DFT results

According to r2SCAN, BaSrNbZrO6 (Pmmm) (keeping the BaSrNbTiO6 lattice) has a DOS within ~0.2 eV of E_F of 0.224 states/eV per atom.
According to LDA, D0a Cu3Al has a DOS within ~0.2 eV of E_F of 0.333 states/eV per atom.
At the r2SCAN level, Ni4ZnPb (P-6m2) (remark: doubtful) shows a DOS within ~0.2 eV of E_F of 0.639 states/eV per atom.
At the SCAN level, C15 HfV2 (Fd-3m) shows a DOS within ~0.2 eV of E_F of 2.071 states/eV per atom.
According to PBEsol, bct Sn (I4/mmm) has a DOS within ~0.2 eV of E_F of 0.521 states/eV per atom and a ⟨v_F⟩ of 15.58 10⁵ m/s.
According to LAK, AuInO2 (P3m1) has a DOS within ~0.2 eV of E_F of 0.372 states/eV per atom and a ⟨v_F⟩ of 2.642 10⁵ m/s.
At the SCAN level, Ca2RuNbO6 (I4/m) (keeping the Sr2RuNbO6 lattice) shows a DOS within ~0.2 eV of E_F of 0.375 states/eV per atom, a spin polarization near E_F of -99.98 % and a largest atomic spin magnetic moment of 0.795 μB.
At the LDA level, Cd4Se3S (Pm-3m) (remark: doubtful) shows a DOS within ~0.2 eV of E_F of 0.192 states/eV per atom.